{"compound": "Zn2SiO4", "space_group": "I-42d", "method": "TPSSh", "theoretical largest energy gap near the Fermi level [eV]": 3.964, "theoretical HOMO-LUMO energy gap ΔE_HL [eV]": 3.964, "expt.": "Zn2SiO4 (willemite, R-3): band gap 5.4 eV"}
{"compound": "YCo2Si2", "space_group": "I4/mmm", "method": "PET-OMAD-S (machine-learned potential)", "mean atomic volume [Å³ per atom]": 14.2}
{"compound": "tetragonal MoNi6Zn", "space_group": "P4/mmm", "method": "GGA-PBEsol", "density of states within about 0.4 eV of the Fermi energy [states/eV per atom]": 0.685}
{"compound": "LiLuTe2", "space_group": "P-3m1", "system": "(11-20) surface, 6.3 Å film", "method": "DFT-LDA", "remark": "doubtful: it includes the strain energy of another functional's geometry", "surface energy σ [J m-2]": 0.80}
{"compound": "hexagonal CaAg6Ga4", "space_group": "P-6m2", "system": "Sn_{Ga} (9-fold site), 1 of 12 replaced", "method": "HSE", "density of states within about 0.4 eV of the Fermi energy [states/eV per atom]": 0.311}
{"compound": "ZrReSe4", "system": "Bi_{Re} in a sheet, 1 of 6 replaced", "method": "r²SCAN", "unit-cell parameter a [Å]": 7.225, "lattice parameter b [Å]": 12.49, "geometric thickness (center to center of the outermost atoms) [Å]": 3.728, "average nearest-neighbor distance at the 7-coordinate dopant site [Å]": 2.976, "relative change in area per atom [%]": 5.290}
{"compound": "monoclinic BaSr2Zn", "space_group": "C2/m", "system": "In_{Zn}, 1 of 8 replaced", "method": "r²SCAN", "unit-cell parameter a [Å]": 8.207, "lattice parameter b [Å]": 8.211, "cell length c [Å]": 11.38, "average nearest-neighbor distance at the 8-coordinate dopant site [Å]": 3.516, "relative variation of the volume per atom [%]": 1.066}
{"compound": "monoclinic In3Al4As4Sb3", "space_group": "Cm", "system": "In_{Sb}^{0} (site 1 of 3), supercell of 42 atoms", "method": "r²SCAN", "average nearest-neighbor outward relaxation at the defect site [Å]": -0.005, "maximum atomic displacement in the host lattice [Å]": 0.089}